Simulation summary

r2SCAN on r2SCAN+rVV10 geometries run on pristine monoclinic HfO2(001), surface O atom (bonded to 2 Hf, and to Ru of the adsorbate; level with the adsorbate-free surface's top heavy atom) beside intact adsorbed Ru(EtCp)2, adsorption density 0.95 nm⁻² (remark: the surface is metastable, as it has a lower form; partly dissociated, with a bond stretched by over 18%; a bond of the surface opens) finished: O Bader charge (ground state) = -1.25 e, final-state partial charge on O from Bader analysis, including the charge of the core hole = -0.77 e